Formula; Space group; Method; Result; observed
BaRh2P2; I4/mmm; PET-OMAD-S (machine-learned potential); "Hill-averaged shear modulus G_H 49.54 GPa; isotropic Young's modulus in the Voigt–Reuss–Hill (VRH) scheme 124.8 GPa; C11 169.3 GPa; C12 75.62 GPa; C13 48.02 GPa; C33 118.4 GPa"; -
NbAl3; R-3m; PET-OMAD-S (machine-learned potential); "Hill-averaged shear modulus G_H 42.19 GPa; isotropic Young's modulus in the Voigt–Reuss–Hill (VRH) scheme 112.4 GPa; C11 134.9 GPa; C12 100.4 GPa; C44 75.61 GPa; highest zone-center phonon frequency of the computed cell 322.1 cm⁻¹"; -
MgTa2C; P63/mmc; MACE-MPA-0 (machine-learned potential); "Hill-averaged shear modulus G_H 58.03 GPa; isotropic Young's modulus in the Voigt–Reuss–Hill (VRH) scheme 152.5 GPa; C11 256.2 GPa; C12 120.4 GPa; C13 78.10 GPa; C33 190.5 GPa"; -
Y2InSe; R-3m; PET-MAD-S 1.6 (machine-learned potential); "Hill-averaged shear modulus G_H 27.33 GPa; isotropic Young's modulus in the Voigt–Reuss–Hill (VRH) scheme 71.74 GPa; C11 92.97 GPa; C12 34.55 GPa; C13 58.65 GPa; C33 89.47 GPa"; -
NbOsAs; F-43m; PET-OMat-S (machine-learned potential); "Hill-averaged shear modulus G_H 66.28 GPa; isotropic Young's modulus in the Voigt–Reuss–Hill (VRH) scheme 178.0 GPa; C11 258.4 GPa; C12 153.6 GPa; C44 77.59 GPa; ν_H 0.343"; -
Pb5S4Se; C2/m; PBEsol; "Hill-averaged shear modulus G_H 32.24 GPa; isotropic Young's modulus in the Voigt–Reuss–Hill (VRH) scheme 81.73 GPa; ν_H 0.267; isotropic aggregate V_P 3.592 km/s; polycrystalline transverse sound velocity 2.024 km/s"; -
TiSi3C4; P-4m2; PET-OMat-S (machine-learned potential); "Hill-averaged shear modulus G_H 84.77 GPa; isotropic Young's modulus in the Voigt–Reuss–Hill (VRH) scheme 221.2 GPa; C11 407.1 GPa; C12 32.63 GPa; C13 122.3 GPa; C33 330.8 GPa"; -
NbRhGe; F-43m; SevenNet-l3i5+D3(BJ) (machine-learned potential); "Hill-averaged shear modulus G_H 33.26 GPa; isotropic Young's modulus in the Voigt–Reuss–Hill (VRH) scheme 94.01 GPa; C11 214.4 GPa; C12 164.2 GPa; C44 40.17 GPa; ν_H 0.413"; -
ZnPtNi2N; P4/mmm; MACE-MPA-0 (machine-learned potential); "Hill-averaged shear modulus G_H 53.31 GPa; isotropic Young's modulus in the Voigt–Reuss–Hill (VRH) scheme 144.5 GPa; C11 305.9 GPa; C12 164.0 GPa; C13 119.6 GPa; C33 174.4 GPa"; -
Ti2MoSb; P4/mmm; MACE-MPA-0 (machine-learned potential); "Hill-averaged shear modulus G_H 47.55 GPa; isotropic Young's modulus in the Voigt–Reuss–Hill (VRH) scheme 126.8 GPa; C11 215.6 GPa; C12 105.5 GPa; C13 82.80 GPa; C33 180.0 GPa"; -
MgIr4Zn2Ga; P4/mmm; MACE-MPA-0 (machine-learned potential); "Hill-averaged shear modulus G_H 88.59 GPa; isotropic Young's modulus in the Voigt–Reuss–Hill (VRH) scheme 230.4 GPa; C11 323.0 GPa; C12 104.5 GPa; C13 149.5 GPa; C33 277.9 GPa"; -
Mg2Hg4SeS5; Cm; PET-OMAD-S (machine-learned potential); "Hill-averaged shear modulus G_H 14.24 GPa; isotropic Young's modulus in the Voigt–Reuss–Hill (VRH) scheme 39.37 GPa; highest zone-center phonon frequency of the computed cell 342.1 cm⁻¹; ΔE_mix vs. Cmc21 MgHg2S3 and Cmc21 MgHg2Se3 7.262 meV/atom; ν_H 0.382; isotropic aggregate V_P 3.509 km/s"; -
MgPb3Sn2Te6; C2/m; PET-OMAD-S (machine-learned potential); "Hill-averaged shear modulus G_H 22.81 GPa; isotropic Young's modulus in the Voigt–Reuss–Hill (VRH) scheme 58.37 GPa; ν_H 0.280; isotropic aggregate V_P 3.200 km/s; polycrystalline transverse sound velocity 1.770 km/s; Debye temperature from elastic constants 186.2 K"; -
Mo3Rh; Pm-3n; PET-OMAD-S (machine-learned potential); "Hill-averaged shear modulus G_H 90.02 GPa; isotropic Young's modulus in the Voigt–Reuss–Hill (VRH) scheme 242.3 GPa; C11 450.6 GPa; C12 167.3 GPa; C44 65.90 GPa; ν_H 0.346"; -
Mg5ZnSe2Te4; P3m1; PET-OMAD-S (machine-learned potential); "Hill-averaged shear modulus G_H 11.66 GPa; isotropic Young's modulus in the Voigt–Reuss–Hill (VRH) scheme 31.82 GPa; C11 59.17 GPa; C12 31.57 GPa; C13 27.34 GPa; C33 62.60 GPa"; -
WMo2Si6; C222; PBEsol; "Hill-averaged shear modulus G_H 159.0 GPa; isotropic Young's modulus in the Voigt–Reuss–Hill (VRH) scheme 386.4 GPa; ν_H 0.215; isotropic aggregate V_P 7.608 km/s; polycrystalline transverse sound velocity 4.585 km/s; Debye temperature from elastic constants 637.5 K"; -
Mo6RuAlC4; P-6m2; PET-MAD-S 1.6 (machine-learned potential); "Hill-averaged shear modulus G_H 98.14 GPa; isotropic Young's modulus in the Voigt–Reuss–Hill (VRH) scheme 260.4 GPa; C11 351.1 GPa; C12 155.1 GPa; C13 211.1 GPa; C33 437.9 GPa"; -
Pb3P4; P-43m; PET-OMAD-S (machine-learned potential); "Hill-averaged shear modulus G_H 13.47 GPa; isotropic Young's modulus in the Voigt–Reuss–Hill (VRH) scheme 33.09 GPa; C11 32.77 GPa; C12 14.09 GPa; C44 17.21 GPa; ν_H 0.229"; -
ZrZnGa; F-43m; PET-OMat-S (machine-learned potential); "Hill-averaged shear modulus G_H 40.48 GPa; isotropic Young's modulus in the Voigt–Reuss–Hill (VRH) scheme 107.2 GPa; C11 151.5 GPa; C12 76.47 GPa; C44 42.59 GPa; ν_H 0.324"; -
Zr2MoAu; Fm-3m; EAM (force field); "Hill-averaged shear modulus G_H 24.53 GPa; isotropic Young's modulus in the Voigt–Reuss–Hill (VRH) scheme 69.86 GPa; C11 155.7 GPa; C12 151.5 GPa; C44 71.96 GPa; ν_H 0.424"; -
Mo3Ni2; C2/m; PET-OMat-S (machine-learned potential); "Hill-averaged shear modulus G_H 88.30 GPa; isotropic Young's modulus in the Voigt–Reuss–Hill (VRH) scheme 234.9 GPa; ν_H 0.330; isotropic aggregate V_P 5.959 km/s; polycrystalline transverse sound velocity 2.999 km/s; Debye temperature from elastic constants 418.4 K"; -
α-cristobalite-like CO2; -; PBEsol; "Hill-averaged shear modulus G_H 137.8 GPa; isotropic Young's modulus in the Voigt–Reuss–Hill (VRH) scheme 306.5 GPa; C11 344.3 GPa; C12 24.35 GPa; C13 61.96 GPa; C33 215.4 GPa"; CO2 (solid, Pa-3): Young's modulus 13.12 GPa (80 K)
Ti2NbRhAl4; Pmmm; SevenNet-0 (machine-learned potential); "Hill-averaged shear modulus G_H 28.42 GPa; isotropic Young's modulus in the Voigt–Reuss–Hill (VRH) scheme 80.21 GPa; ν_H 0.411; isotropic aggregate V_P 5.990 km/s; polycrystalline transverse sound velocity 2.325 km/s; Debye temperature from elastic constants 312.9 K"; -
Cd7HgTe8; P3m1; Stillinger-Weber (force field); "Hill-averaged shear modulus G_H 19.19 GPa; isotropic Young's modulus in the Voigt–Reuss–Hill (VRH) scheme 50.04 GPa; C11 69.59 GPa; C12 30.74 GPa; C13 27.45 GPa; C33 72.81 GPa"; -